First-principles data

## PtPdTi2Ge2 (P-4m2, #115)
BEEF-vdW results
energy of mixing from TiPtGe and TiPdGe in the F-43m structure: 1.030 meV/atom